First-principles data

We ran r²SCAN on VTaO5 [P2_1/m] (at 4.5 GPa) (remark: doubtful) and found that its average electron effective mass is 4.11 m_0.
When CdSnCs2I6 [P4/m] (under biaxial strain of +1.5% in the (100) plane, other dimensions fixed) is calculated with GGA-PBE (remark: doubtful), the average electron effective mass is 0.35 m_0.
We ran GGA-PBEsol on Bi4Mg4YbCa [C2/m] and found that its average electron effective mass is 0.04 m_0.
When zinc blende aluminum nitride (under biaxial strain of +2% in the (111) plane) is calculated with PW91, the average electron effective mass is 0.38 m_0.
We ran GGA-PBEsol on In2Sc2YN5 [R-3m] and found that its average electron effective mass is 0.57 m_0.
We ran mBJ on Sn3Si3N8 [R3] and found that its average electron effective mass is 0.28 m_0.
When orthorhombic perovskite sodium zinc fluoride (under biaxial strain of +1.5% in the (001) plane) is calculated with GGA-PBE, the average electron effective mass is 0.50 m_0.
When Hf3ZrO8 [I-42m] is calculated with LDA, the average electron effective mass is 0.78 m_0.
We ran GGA-PBEsol on ZnHgS2 [P6_3mc] and found that its average electron effective mass is 0.06 m_0.
We ran GGA-PBE on W2GaCuO8 [P2] (uniaxial strain ∥ [100]: -1%) (remark: doubtful: the differences between the cells may be largely numerical noise or rounding) and found that its average electron effective mass is 1.61 m_0.
When CuAg3I4 [R-3m] is calculated with r²SCAN, the average electron effective mass is 0.28 m_0.
When Hf2PbBaO6 [P4/mmm] (under biaxial strain of -2.4% in the (001) plane, other dimensions fixed) is calculated with vdW-DF, the average electron effective mass is 0.65 m_0.
We ran GGA-PBE on Zn3MgO4 [Pmm2] (under biaxial strain of +0.75% in the (001) plane) and found that its average electron effective mass is 0.20 m_0.
When lanthanum copper oxyselenide [P4/nmm] is calculated with LDA, the average electron effective mass is 0.54 m_0.
We ran LDA on NbLuP2I2 [Pm] (under biaxial strain of +1.5% in the (100) plane) and found that its average electron effective mass is 1.15 m_0.
We ran GGA-PBEsol on α-lithium nitride (under biaxial strain of -0.5% in the (0001) plane) (remark: doubtful) and found that its average electron effective mass is 0.31 m_0.